DFT results

GGA-PBEsol gives the (103) facet of La4In2O (space group I4/mmm, #139) a work function of 2.45 eV.

GGA-PBEsol predicts that the (150) facet of BaCuSn2 (space group Cmcm, #63) has a work function of 3.55 eV.

r2SCAN meta-GGA predicts that the (10-11) facet of Zr6ON (space group P-31c, #163) has a work function of 3.08 eV.

r2SCAN meta-GGA gives the (20-25) facet of Ti7Al6 (space group R-3m, #166) a work function of 3.94 eV.